Calculated properties

Q: What does DFT-HSE06 give for Ti2IrRhSb2 [P-4m2] (remark: doubtful: it includes the strain energy of another functional's geometry)?
A: The enthalpy of mixing ΔH_mix from the F-43m end members TiRhSb and TiIrSb is 0.122 meV per atom.